Computed values

Calculations on an In atom (bonded to 6 O; 3.00 Å from the defect) at interstitial H (charge +1; as a hydroxyl; nearest metals Zn at 2.5 Å, Zn at 2.5 Å, In at 2.7 Å, Zn at 2.7 Å and In at 3.0 Å) in amorphous oxide with a metal composition of In:Ga:Zn = 2:1:3 with HSE06 on r²SCAN geometries (remark: such values missed their lab check, which had only other elements; a learned potential made the glass) yield a ¹¹⁵In C_Q of 254 MHz.

Calculations on Si on Hf's site next to Sn on Hf's site in monoclinic HfO2 (P21/c) (charge 0, atom: Si with 4 O at 1.65 to 1.69 Å, part of the defect) with HSE06 ΔSCF on r²SCAN geometries (remark: such values missed their lab check; the frozen core may make Si's shifts 10 to 20% too large) yield a Si 2p core-level binding energy shift relative to substitutional Si on the Hf site in charge state 0 of -0.12 eV.